According to HSE12s+SOC, CrB-type YGe has a calculated band gap of 0.0 eV. Measurements on it find a band gap of 0 eV (metallic, no gap).
At the HISS level, the (11-20) facet of Sr$_2$AsCl (R-3m) (thickness t = 8.9 Å) shows a calculated band gap of 1.7 eV.